{"compound": "NiMg3O4", "space_group": "Pm-3m", "system": "element: Ni", "method": "PBEsol+U+V (U and V by linear response)", "largest atomic magnetic moment from PBEsol+U+V [μ_B]": 1.65}
{"compound": "Mn2Co2MgO8", "space_group": "Imm2", "system": "element: Co", "method": "PBEsol+U+V (U and V by linear response)", "largest atomic magnetic moment from PBEsol+U+V [μ_B]": 2.83}
{"compound": "Ti5Fe7O18", "space_group": "P1", "system": "element: Fe", "method": "PBEsol+U+V (U and V by linear response)", "largest atomic magnetic moment from PBEsol+U+V [μ_B]": 3.90}